Computed values

crystal	space group	case	theory	remark	⁹¹Zr anisotropic hyperfine coupling constant b (A∥ = a + 2b) [MHz]
monoclinic zirconium oxide	#14	Sb_{Zr}, charge 0, spin 1/2, about C1 symmetry, nucleus: Zr with 7 O at 2.05 to 2.28 Å, 3.89 Å from the atom with the most spin	PBEsol on HSE06 geometries	this charge is never the stable one; the isotropic part lacks core polarization	-1.45
hafnium zirconate	#7	v_{O}–F_{O} center, polar orthorhombic phase, Hf and Zr in alternate (001) planes, charge 0, spin 1/2, on the O site with 2 Hf and 1 Zr at a mean 2.11 Å and the O site with 2 Hf and 2 Zr at a mean 2.19 Å, about C1 symmetry, nucleus: Zr with 6 O at 2.07 to 2.25 Å, with the most spin	DD-PBE0 on HSE06 geometries	hardly checked against measurements for such a metal; the orbital term is left out, and may be large; the isotropic part lacks core polarization	-9.24
zirconium(IV) silicate	#141	v_{O}, charge -1, spin 1/2, about Cs symmetry, nucleus: Zr with 7 O at 2.21 to 2.37 Å, with the most spin	DFT-HSE06	hardly checked against measurements for such a metal; the orbital term is left out, and may be large; the isotropic part lacks core polarization	23.6
alpha-quartz silicon(IV) oxide	-	v_{O}–Zr_{Si} center, charge -1, spin 1/2, about C1 symmetry, nucleus: Zr with 3 O at 1.98 to 2.01 Å, part of the defect and with the most spin	DFT-HSE06	hardly checked against measurements for such a metal; the orbital term is left out, and may be large; the isotropic part lacks core polarization	22.0